{"compound": "CaBi2", "space_group": "Cmcm", "method": "PBEsol", "phonon-limited electrical resistivity at 300 K in the lowest-resistivity direction [μΩ-cm]": 16.12, "resistivity anisotropy ρ_max/ρ_min": 7.22, "300 K nanowire resistivity for a square cross section 8 nm on a side [μΩ-cm]": 29.6}
{"compound": "LiAuSn intermetallic", "space_group": "P63/mmc", "method": "PBEsol", "phonon-limited electrical resistivity at 300 K in the lowest-resistivity direction [μΩ-cm]": 12.79, "resistivity anisotropy ρ_max/ρ_min": 1.56, "electron-phonon resistivity at 77 K in the Ziman approximation [μΩ-cm]": 3.71, "phonon-limited (1/ρ)(dρ/dT) at T = 300 K [% per K]": 0.34, "Drude relaxation time at 300 K [fs]": 7.1, "plasma frequency (PBEsol) [eV]": 6.40}
{"compound": "LiMg3InAl", "space_group": "P4mm", "method": "PBEsol", "phonon-limited electrical resistivity at 300 K in the lowest-resistivity direction [μΩ-cm]": 7.46, "resistivity anisotropy ρ_max/ρ_min": 1.70, "electron-phonon resistivity at 77 K in the Ziman approximation [μΩ-cm]": 1.45, "phonon-limited (1/ρ)(dρ/dT) at T = 300 K [% per K]": 0.36, "Drude relaxation time at 300 K [fs]": 10.9, "plasma frequency (PBEsol) [eV]": 7.21}
{"compound": "YRu2Ge2 (yttrium ruthenium germanide)", "space_group": "I4/mmm", "method": "PBEsol", "phonon-limited electrical resistivity at 300 K in the lowest-resistivity direction [μΩ-cm]": 14.32, "resistivity anisotropy ρ_max/ρ_min": 1.96, "electron-phonon resistivity at 77 K in the Ziman approximation [μΩ-cm]": 3.59, "phonon-limited (1/ρ)(dρ/dT) at T = 300 K [% per K]": 0.36, "Drude relaxation time at 300 K [fs]": 11.6, "plasma frequency (PBEsol) [eV]": 4.46}
{"compound": "Sc2NF2", "space_group": "P-3m1", "method": "PBEsol", "phonon-limited electrical resistivity at 300 K in the lowest-resistivity direction [μΩ-cm]": 16.16, "resistivity anisotropy ρ_max/ρ_min": 333.03, "electron-phonon resistivity at 77 K in the Ziman approximation [μΩ-cm]": 1.25, "phonon-limited (1/ρ)(dρ/dT) at T = 300 K [% per K]": 0.45, "Drude relaxation time at 300 K [fs]": 13.0, "plasma frequency (PBEsol) [eV]": 3.94}
{"compound": "RaSn3 intermetallic", "space_group": "P63/mmc", "method": "r2SCAN", "phonon-limited electrical resistivity at 300 K in the lowest-resistivity direction [μΩ-cm]": 22.08, "resistivity anisotropy ρ_max/ρ_min": 7.05, "electrical resistivity due to phonon scattering at 77 K, calculated with Ziman's formula and the r2SCAN functional [μΩ-cm]": 11.94, "temperature coefficient of the phonon-limited resistivity at 300 K in r2SCAN [% per K]": 0.339, "Drude relaxation time at 300 K (r2SCAN) [fs]": 3.6, "Drude plasma frequency calculated with r2SCAN [eV]": 5.13}
{"compound": "Li4Pd2HF", "space_group": "P-6m2", "method": "r2SCAN", "phonon-limited electrical resistivity at 300 K in the lowest-resistivity direction [μΩ-cm]": 3.54, "resistivity anisotropy ρ_max/ρ_min": 60.94, "electrical resistivity due to phonon scattering at 77 K, calculated with Ziman's formula and the r2SCAN functional [μΩ-cm]": 0.80, "temperature coefficient of the phonon-limited resistivity at 300 K in r2SCAN [% per K]": 0.38, "Drude relaxation time at 300 K (r2SCAN) [fs]": 38.2, "Drude plasma frequency calculated with r2SCAN [eV]": 4.93}
{"compound": "NaSr2N (sodium strontium nitride)", "space_group": "P-3m1", "method": "PBEsol", "phonon-limited electrical resistivity at 300 K in the lowest-resistivity direction [μΩ-cm]": 8.72, "resistivity anisotropy ρ_max/ρ_min": 18.20, "electron-phonon resistivity at 77 K in the Ziman approximation [μΩ-cm]": 2.25, "phonon-limited (1/ρ)(dρ/dT) at T = 300 K [% per K]": 0.36, "Drude relaxation time at 300 K [fs]": 34.2, "plasma frequency (PBEsol) [eV]": 3.35}